[r2SCAN-D4//ωB97X-D3(BJ)] gas-phase dissociative electron attachment e⁻ + BH2(tBu) → BH(tBu) + H⁻ (remark: not checked against measurements): reaction threshold energy from thermochemistry at 0 K = 3.57 eV
[r2SCAN-D4//ωB97X-D3(BJ)] gas-phase dissociative ionization e⁻ + Al(OiPr)3 → Al(OiPr)2⁺ (rearranged) + OiPr + 2 e⁻ (remark: not checked against measurements): reaction threshold energy from thermochemistry at 0 K = 11.26 eV
[r2SCAN-D4//ωB97X-D3(BJ)] the gas-phase dissociative ionization e⁻ + Ru(C6H6)(chd) → Ru(C6H6) + chd⁺ + 2 e⁻, chd: 1,3-cyclohexadiene (remark: not checked against measurements; the double hybrid and the other functionals disagree): reaction threshold energy from thermochemistry at 0 K = 11.39 eV
[PBE0-D3(BJ)//ωB97X-D3(BJ)] reaction CoOBr2(g) + e⁻ → CoBr2(g) + O⁻(g) (remark: not checked against measurements): reaction threshold energy from thermochemistry at 0 K = 0.39 eV
[PBE0-D3(BJ)//ωB97X-D3(BJ)] gas-phase ion-pair formation e⁻ + GeH3(OiPr) → GeH2(OiPr)⁺ + H⁻ + e⁻ (remark: not checked against measurements): reaction threshold energy from thermochemistry at 0 K = 9.87 eV
[PBE0-D3(BJ)//ωB97X-D3(BJ)] the gas-phase dissociative ionization e⁻ + WO2(OH)(OtBu) → WO2(OtBu) + OH⁺ + 2 e⁻ (remark: not checked against measurements): reaction threshold energy from thermochemistry at 0 K = 17.97 eV
[B2GP-PLYP-D3(BJ)//ωB97X-D3(BJ)] gas-phase dissociative electron attachment e⁻ + iPrNH2 → CH3CH(CH2)NH2⁻ + H, parent molecule: isopropylamine (remark: not checked against measurements): reaction threshold energy from thermochemistry at 0 K = 4.03 eV
[ωB97M-V//ωB97X-D3(BJ)] the gas-phase dissociative electron attachment e⁻ + Ir(CO)(NO) → Ir(NO)⁻ + CO (remark: not checked against measurements): reaction threshold energy from thermochemistry at 0 K = 0.97 eV
[B2GP-PLYP-D3(BJ)//ωB97X-D3(BJ)] the gas-phase dissociative ionization e⁻ + Ti(NHMe)4 → Ti(NHMe)3⁺ + NHMe + 2 e⁻ (remark: not checked against measurements): reaction threshold energy from thermochemistry at 0 K = 9.26 eV
[CCSD(T)//ωB97X-D3(BJ)] NbO(OH)⁻ formation through loss of neutral OH in DEA to gaseous NbO(OH)2 (remark: not checked against measurements; some of this molecule's thresholds have a large triples correction; a ground state's spin is unsure): reaction threshold energy from thermochemistry at 0 K = 4.30 eV
[CCSD(T)//ωB97X-D3(BJ)] gas-phase dissociative ionization e⁻ + Al(iPr)Cl → AlCl + iPr⁺ + 2 e⁻ (remark: not checked against measurements): reaction threshold energy from thermochemistry at 0 K = 8.45 eV
[ωB97M-V//ωB97X-D3(BJ)] reaction MoSCl4(g) + e⁻ → MoCl4(g) + S⁻(g) (remark: not checked against measurements; unsure, as CCSD(T) disagrees): reaction threshold energy from thermochemistry at 0 K = 0.30 eV
[PBE0-D3(BJ)//ωB97X-D3(BJ)] the gas-phase dissociative electron attachment e⁻ + NiHI → NiI⁻ + H (remark: not checked against measurements; a ground state's spin is unsure): reaction threshold energy from thermochemistry at 0 K = 0.73 eV
[CCSD(T)//ωB97X-D3(BJ)] dipolar dissociation (DD) channel e⁻ + SiFClI2 → F⁻ + [SiClI2]⁺ + e⁻ (gas phase) (remark: not checked against measurements): reaction threshold energy from thermochemistry at 0 K = 10.35 eV
[r2SCAN-D4//ωB97X-D3(BJ)] gas-phase dissociative electron attachment e⁻ + Sn(CH2SiMe3)Cl3 → SnCl3 + CH2SiMe3⁻ (remark: not checked against measurements): reaction threshold energy from thermochemistry at 0 K = 2.01 eV
[ωB97M-V//ωB97X-D3(BJ)] gas-phase dissociative ionization e⁻ + Si(NMe2)2(OEt) → Si(NMe2)(OEt)⁺ + NMe2 + 2 e⁻ (remark: not checked against measurements): reaction threshold energy from thermochemistry at 0 K = 9.75 eV